DFT results

At the LDA level, KLiO (space group P4/nmm) (remark: doubtful: it includes the strain energy of another functional's geometry) shows an enthalpy of formation of -1.66 eV/atom.